First-principles data

At the r2SCAN on HSE06 geometries level, a Fe atom occupying a Mg lattice site in cubic magnesium monoxide (MgO) (Fm-3m) (charge 0, spin 2, about C2h symmetry, nucleus: Mg with 6 O at 2.09 to 2.10 Å, 4.22 Å from the atom with the most spin, mean of 2 alike) (remark: the isotropic part lacks core polarization) shows an isotropic ²⁵Mg hyperfine coupling a of -0.50 MHz and an axial ²⁵Mg hyperfine coupling b (A∥ = a + 2b) of -0.11 MHz.

At the r2SCAN on HSE06 geometries level, a Mg atom occupying an Al lattice site neighboring a Hf atom occupying an Al lattice site in wurtzite aluminium nitride (charge -1, spin 1/2, about Cs symmetry, nucleus: Mg with 4 N at 2.01 to 2.07 Å, part of the defect, 3.11 Å from the atom with the most spin) (remark: the isotropic part lacks core polarization) shows an isotropic ²⁵Mg hyperfine coupling a of 0.08 MHz and an axial ²⁵Mg hyperfine coupling b (A∥ = a + 2b) of -0.04 MHz.

At the hybrid DFT (HSE06) level, a Mg atom occupying a Si lattice site neighboring a Mg atom occupying a Si lattice site in 4H-carborundum (P63mc) (4H polytype, charge -1, spin 3/2, on the hexagonal site of Si and the quasi-cubic site of Si, about C1 symmetry, nucleus: Mg with 4 C at 2.05 to 2.17 Å, part of the defect, 2.07 Å from the atom with the most spin) (remark: the isotropic part lacks core polarization) shows an isotropic ²⁵Mg hyperfine coupling a of 2.28 MHz and an axial ²⁵Mg hyperfine coupling b (A∥ = a + 2b) of 1.03 MHz.

At the PBEsol on HSE06 geometries level, a Mg atom occupying a Zr lattice site neighboring a C atom occupying an O lattice site in monoclinic zirconium(IV) oxide (P21/c) (charge -1, spin 1/2, on the O site with 3 Zr at a mean 2.09 Å, about C1 symmetry, nucleus: Mg with 6 O at 2.03 to 2.43 Å and 1 C at 2.50 Å, part of the defect, 2.5 Å from the atom with the most spin) (remark: this charge is never the stable one; the isotropic part lacks core polarization) shows an isotropic ²⁵Mg hyperfine coupling a of 0.46 MHz and an axial ²⁵Mg hyperfine coupling b (A∥ = a + 2b) of -0.12 MHz.